LDA gives trigonal Pb3SSe2 (P-3m1) (remark: without LO-TO splitting) a maximum zone-center phonon frequency (no LO-TO splitting) of 205 cm⁻¹. CAM-B3LYP gives hexagonal AlNaPH (P63mc) a theoretical VBM–CBM gap of 5.98 eV. LDA gives SrAgSb (P-6m2) a ΔE_f of -0.73 eV per atom. HSE predicts that tetragonal HgCd2MgSe4 (I-42m) (-1.2% equibiaxial strain in (001)) has a strain perpendicular to the (001) plane of 1.629 %. HISS predicts that orthorhombic Sn2ZnPbSe4 (Pmmm) (in the unit cell of PbCdSn2Se4) has a theoretical VBM–CBM gap of 0.00 eV. r²SCAN predicts that TiMoSi4C6 (Pmm2) has a lowest zone-center optical phonon frequency (negative if imaginary) of 100.7 cm⁻¹. r2SCAN-L gives tetragonal CdNaCsS2 (I-4m2) an average electron effective mass of 0.29 m0. PET-OMat-S (machine-learned potential) gives rhombohedral AlGaIn3N5 (R3m) (under biaxial strain of +3% in the (10-10) plane, other dimensions fixed) an elastic strain energy of 24.76 meV per atom and a mean in-plane stress (negative in compression) of 8.805 GPa. GGA-PBEsol predicts that orthorhombic Sn4Mg2S5Se (Pmm2) has a ΔE_f of -0.74 eV per atom. GW (G0W0@HSE06) predicts that trigonal ZnSrAsH (P3m1) has a theoretical VBM–CBM gap of 2.31 eV. GGA-PBEsol gives tetragonal Cd3Mg2Ca (P4/mmm) a K_0 of 44 GPa. QSGW gives trigonal ZrSiC2 (P3m1) (-1.2% equibiaxial strain in (0001)) a theoretical VBM–CBM gap of 1.01 eV. GGA-PBEsol predicts that orthorhombic CoCu2Ru2 (Immm) has a mean atomic volume of 12.0 Å^3/atom. HISS predicts that hexagonal AgCd5 (P-6m2) (remark: doubtful) has a N(E) within ~0.2 eV of E_F of 0.168 states/eV per atom. r²SCAN gives Nb2C (P-3m1) (+1.6% biaxial strain in the (10-10) plane) a mean atomic volume of 14.4 Å^3/atom. rev-vdW-DF2 gives monoclinic TaNb2 (C2/m) (under uniaxial strain of +1% in the [100] direction) a N(E) within ~0.2 eV of E_F of 1.448 states/eV per atom, an average Fermi velocity of 4.617 10⁵ m/s, an elastic strain energy of 0.772 meV per atom and a σ (uniaxial, tension positive) of 1.169 GPa.